## orthorhombic MgHgZnS3 in Imm2, no. 44
DFT (PBEsol) results
transverse speed of sound in a polycrystal: 2.068 km/s
elastic Debye temperature: 246.3 K

## monoclinic ordered Y2Se0.5S2.5 in Cm, no. 8
PET-OMat-S (machine-learned potential) results
transverse speed of sound in a polycrystal: 2.767 km/s
elastic Debye temperature: 306.4 K

## SnHfO3 in P21/m
DFT (PBEsol) results
transverse speed of sound in a polycrystal: 2.644 km/s
elastic Debye temperature: 361.5 K

## monoclinic Ge2PN3 in P21, no. 4
PET-OMAD-S (machine-learned potential) results
remark: doubtful: it relaxed to a cell whose proportions differ from the given one's by over 8%
transverse speed of sound in a polycrystal: 3.553 km/s
elastic Debye temperature: 509.1 K